Computed values

DFT (PBE) gives neutral V(Se) (site 1 of 2) in trigonal Hf2SSe2Te (P3m1) (24-atom cell, from the pure elements) (remark: doubtful: it includes the strain energy of another functional's geometry) a formation energy E_f of 3.62 eV.

DFT (PBEsol) gives neutral Sn(Si) (site 6 of 6) in monoclinic ordered Sn0.4Si0.6 (Cm) (30-atom cell, Si-rich) a formation energy E_f of -0.66 eV.

SCAN predicts that neutral V(Se) (site 1 of 2) in 4H-SnSe2 (under -3% of biaxial strain in the (0001) plane, 24-atom cell, Se-rich) (remark: doubtful: it includes the strain energy of another functional's geometry) has a formation energy E_f of 1.31 eV.

SevenNet-l3i5+D3(BJ) (machine-learned potential) gives neutral V(C) (site 3 of 5) in monoclinic ordered Sn0.2Si0.8C (Cm) (30-atom cell, from the pure elements) a formation energy E_f of 3.13 eV.

PBE+D3 predicts that neutral H(i) in wurtzite GaN (under +1% of biaxial strain in the (0001) plane, 36-atom cell, N-rich) (remark: doubtful: it includes the strain energy of another functional's geometry) has a formation energy E_f of 2.98 eV.

MACE-MPA-0 (machine-learned potential) predicts that a neutral N vacancy (site 5 of 6) in InGa5N6 (Pm) (24-atom cell, from the pure elements) has a formation energy E_f of 1.77 eV.

r2SCAN+D3(BJ) gives neutral V(S) (next to 1 Mo and 2 W) in orthorhombic tungsten molybdenum rhenium sulfide WMo2ReS8 (Pmm2) (24-atom cell, from the pure elements) a formation energy E_f of 3.41 eV.

MACE-MPA-0 (machine-learned potential) predicts that neutral V(W) in tetragonal tungsten ruthenium nitride WRuN (P4/nmm) (24-atom cell, from the pure elements) has a formation energy E_f of 0.42 eV.

MACE-MPA-0 (machine-learned potential) predicts that neutral V(C) (next to 3 Si and 1 Ta) in trigonal TaNbSi2C4 (P3m1) (32-atom cell, from the pure elements) has a formation energy E_f of 1.43 eV.

r2SCAN+D4 predicts that a neutral Te vacancy (3-fold site) in Bi2Te3 (R-3m) (35-atom cell, Te-rich) (remark: doubtful: it includes the strain energy of another functional's geometry) has a formation energy E_f of 1.67 eV.

DFT (PBE) gives neutral V(Si) in B20 NiSi (P2_13) (32-atom cell, Si-rich) a formation energy E_f of -0.49 eV.

DFT (PBE) gives a neutral Si-on-Sn antisite (site 2 of 2) in GeSn3Si2N8 (C2) (28-atom cell, from the pure elements) (remark: doubtful: it includes the strain energy of another functional's geometry) a formation energy E_f of -3.38 eV.

DFT (PBEsol) gives neutral V(P) (site 2 of 6) in monoclinic ordered Ta0.5Nb0.5P (Cm) (36-atom cell, from the pure elements) a formation energy E_f of 4.42 eV.

DFT (PBEsol) gives a neutral Ge vacancy (site 2 of 3) in GeSi3 (P1) (24-atom cell, Si-rich) (remark: doubtful: the cell, or its vacuum, may be too small for this result) a formation energy E_f of 2.88 eV.

PET-MAD-S 1.6 (machine-learned potential) gives a neutral Bi-on-Tl antisite in TlBiSe2 (R-3m) (28-atom cell, from the pure elements) a formation energy E_f of 1.53 eV.

PET-MAD-S 1.6 (machine-learned potential) predicts that neutral V(Te) in hexagonal WMoSe2Te2 (P-6m2) (24-atom cell, from the pure elements) (remark: doubtful: it includes the strain energy of another functional's geometry) has a formation energy E_f of 2.05 eV.